Calculated properties

PBEsol+D3 run on tetragonal Al2Cu2Ag (P4/mbm) (remark: doubtful: it includes the strain energy of another functional's geometry) finished: formation energy = -0.2 eV/atom